Calculated properties

| Crystal | Space group | Functional | Remark | Result |
|---|---|---|---|---|
| Ca<sub>4</sub>ZrPd<sub>5</sub> | P4/mmm | r2SCAN | - | mean atomic volume 21.1 Å³/atom |
| Nb<sub>2</sub>Ni<sub>3</sub>Ru<sub>3</sub> | Pmmm | r2SCAN | - | C<sub>11</sub> 381 GPa; C<sub>12</sub> 175 GPa; C<sub>13</sub> 221 GPa; C<sub>22</sub> 362 GPa; C<sub>23</sub> 200 GPa; C<sub>33</sub> 357 GPa |
| MnGeS<sub>3</sub> | P2<sub>1</sub>/c | r2SCAN+rVV10 | - | nearest-neighbour Ge–S distance 2.21 Å; nearest-neighbour Mn–S distance 2.44 Å |
| FeZn<sub>2</sub> | Cmcm | r2SCAN | - | Fe 3d PDOS per atom integrated over occupied states 6.9; barycentre of the filled part of the Fe 3d band referenced to the Fermi energy -2.59 eV; Zn 3d PDOS per atom integrated over occupied states 10; barycentre of the filled part of the Zn 3d band referenced to the Fermi energy -7.80 eV |
| LaRuIrP<sub>2</sub> | P4/nmm | r2SCAN | - | E<sub>f</sub> -1.16 eV per atom |
| KLi6TaO6 | R-3m | r2SCAN + SOC | - | magnitude of the valence-band spin splitting 0.00 meV; linear-in-k valence-band spin-splitting parameter 0.00 eV Å; CB spin splitting 0.00 meV; spin-splitting coefficient α for conduction electrons 0.00 eV Å |
| Tm<sub>6</sub>Ni<sub>2</sub>Ga | Immm | r2SCAN | - | E<sub>f</sub> -0.42 eV per atom |
| TlCuF2 | P21/m | HSE06 | - | calculated direct gap E<sub>g</sub>^dir 3.44 eV; calculated fundamental gap including spin–orbit effects 3.23 eV; calculated spin-orbit-corrected direct band-gap energy 3.35 eV |
| Y<sub>8</sub>MgNi<sub>2</sub>Al | Imm2 | r2SCAN | - | resistivity–mean free path product along the worst axis 51.8 ×10⁻¹⁶ Ω m² |
| Ba<sub>2</sub>(O<sub>2</sub>)F<sub>2</sub> | C2/m | r2SCAN | - | energy separation between the two highest valence bands 0.14 eV |
| HfNb<sub>8</sub>B<sub>12</sub> | Immm | r2SCAN | - | Hf 5d contribution to N(E<sub>F</sub>) in states per eV per Hf atom 0.22; Nb 4d contribution to N(E<sub>F</sub>) in states per eV per Nb atom 0.49; B 2p contribution to N(E<sub>F</sub>) in states per eV per B atom 0.064 |
| Cs<sub>2</sub>LaUS<sub>4</sub> | P2/m | r2SCAN+rVV10 | - | volume magnetization μ<sub>0M</sub> 0.14 T; Fermi-level spin polarization 97 % |
| MgRh6Zn | C2/m | r2SCAN | - | resistivity–mean free path product along the worst axis 14.0 ×10⁻¹⁶ Ω m² |
| Y(BH4)3 | Fm-3c | r2SCAN | - | V<sub>zz</sub>(Y) 0.00 ×10²¹ V/m²; V<sub>zz</sub>(B) -0.043 ×10²¹ V/m²; asymmetry parameter of the electric field gradient at B 0.00; abs(C<sub>Q</sub>) for B 0.042 MHz; highest B NQR frequency 0.021 MHz; V<sub>zz</sub>(H) 1.73 ×10²¹ V/m² |
| Li2CeSnS4 | P2/m | r2SCAN | - | Ce magnetic moment 0.78 Bohr magnetons |
| MgZnSeS | R3m | r2SCAN | - | Pugh's ductility index (B/G) 2.57; longitudinal sound velocity 5.07 km s⁻¹; shear wave velocity 2.57 km s⁻¹; v<sub>m</sub> 2.88 km s⁻¹; Debye temperature 302 K; amorphous limit of the lattice thermal conductivity 0.71 W m⁻¹ K⁻¹ |
| BaTeS<sub>3</sub> | Pna2<sub>1</sub> | r2SCAN+rVV10 | - | nearest-neighbour Te–S distance 2.37 Å; nearest-neighbour Ba–S distance 3.19 Å |
| Sc<sub>2</sub>RhIr | Fm-3m | r2SCAN | - | volume-normalised absorption cross-section of a small spherical particle in water over 400–700 nm 24 μm²/μm³; volume-normalised absorption cross-section of a small spherical particle in water over 700–1350 nm 4.2 μm²/μm³ |
| GdY<sub>3</sub>Ni<sub>4</sub> | Pm | r2SCAN | - | mean Gd Bader volume 19.5 Å³; mean Y Bader volume 16.9 Å³; mean Ni Bader volume 22.7 Å³ |
| Pu<sub>3</sub>Br<sub>3</sub>Cl<sub>4</sub> | I-43d | r2SCAN+rVV10 | - | density of states at the Fermi energy including spin-orbit interaction 1.25 per eV per atom |
| CuPdTeO<sub>6</sub> | C2/c | r2SCAN | - | nearest-neighbour Te–O distance 1.92 Å; nearest-neighbour Pd–O distance 1.97 Å; nearest-neighbour Cu–O distance 1.98 Å |
| dittmarite-type KNiPO<sub>4</sub>·H<sub>2</sub>O | - | r2SCAN+U | - | ρ 3.26 g/cc |
| Sr<sub>2</sub>Cu<sub>4</sub>SbAs<sub>3</sub> | P-4m2 | r2SCAN | - | V<sub>zz</sub>(Sr) 1.98 ×10²¹ V/m²; asymmetry parameter of the electric field gradient at Sr 0.20; abs(C<sub>Q</sub>) for Sr 14.6 MHz; highest Sr NQR frequency 2.43 MHz; V<sub>zz</sub>(Sb) -28.9 ×10²¹ V/m²; asymmetry parameter of the electric field gradient at Sb 0.00 |
| Ag<sub>2</sub>HgSF<sub>2</sub> | Cmcm | r2SCAN | - | mean atomic volume 19.0 Å³/atom |
| K2MgHgI6 | P1 | r2SCAN+rVV10 | - | convex hull distance ΔE<sub>hull</sub> 43 meV atom⁻¹; cohesive energy E<sub>c</sub> 2.42 eV per atom; ρ 4.13 g/cc; DFT+SOC formation energy -1.093 eV per atom |
| CaY<sub>2</sub>GaN | P4/mmm | r2SCAN | - | reflectance at 450 nm 46 %; reflectance at 550 nm 47 %; reflectance at 633 nm 43 %; reflectance at 650 nm 42 % |
| LaSe<sub>2</sub>F | Imma | HSE06 | - | calculated band-gap energy 0.00 eV |
| CoSc2IO8 | Cmmm | r2SCAN | - | ΔE to next VB (same spin) 0.21 eV |
| NiRh<sub>3</sub>Zn<sub>2</sub> | Cmmm | r2SCAN | - | resistivity–mean free path product along the worst axis 12.8 ×10⁻¹⁶ Ω m²; degree of transport spin polarisation 44 % |
| C24H30Cl4N4O2 | P-1 | r2SCAN+rVV10 | - | effective mass of holes in the [01−1] direction 1.4 m_e; hole eff. mass (10° from [1−1−1]) 31 m_e |
| Ti<sub>5</sub>Fe<sub>4</sub>Sb<sub>4</sub> | R3m | r2SCAN | metallic, and in good metals electrons carry most of the heat | Pugh's ductility index (B/G) 1.66; longitudinal sound velocity 5.13 km s⁻¹; shear wave velocity 2.96 km s⁻¹; v<sub>m</sub> 3.29 km s⁻¹; Debye temperature 382 K; amorphous limit of the lattice thermal conductivity 0.93 W m⁻¹ K⁻¹ |
| NbVCl<sub>6</sub> | P-31m | r2SCAN+U+rVV10 | - | mean Bader charge on niobium atoms 2.11 e; mean Bader charge on vanadium atoms 1.46 e; mean Bader charge on chlorine atoms -0.59 e |